DFT results

Task: estimate the r²SCAN result for monoclinic Cs2KCdF6 (C2/m) (remark: doubtful).
Answer: incompressibility 35 GPa

Q: What does PET-OMAD-S (machine-learned potential) give for Li2PdAl (F-43m)?
A: The incompressibility is 71 GPa.

Q: What does HSE give for tetragonal V2MoPd (P4/mmm)?
A: The incompressibility is 223 GPa.

Task: estimate the SevenNet-0 (machine-learned potential) result for triclinic Pd3Ni3Cu2AuIn3 (P-1) (remark: doubtful: it relaxed to a cell whose proportions differ from the given one's by over 8%).
Answer: incompressibility 140 GPa

Task: estimate the GGA-PBEsol result for tetragonal AgCuZnGeS4 (I-4).
Answer: incompressibility 78 GPa

Q: What does HSE give for hexagonal Zr5Ta (P-62m) (remark: doubtful: the cell is unstable against strain in DFT)?
A: The incompressibility is 111 GPa.

Task: estimate the PET-MAD-S 1.6 (machine-learned potential) result for tetragonal Ti2ZnGa (P4/mmm).
Answer: incompressibility 111 GPa

Task: estimate the GGA-PBEsol result for orthorhombic MnPSe (Pmn2_1).
Answer: incompressibility 161 GPa

Task: estimate the DFT-LDA result for tetragonal ZnPbP2 (I-42d).
Answer: incompressibility 71 GPa

Q: What does PBEsol+SOC give for L10 TaIr?
A: The incompressibility is 298 GPa.

Q: What does GGA-PBEsol give for orthorhombic NbAgCo2Ni2 (Imm2)?
A: The incompressibility is 222 GPa.

Task: estimate the PET-OMat-S (machine-learned potential) result for rhombohedral Ti2SiC (R3m).
Answer: incompressibility 163 GPa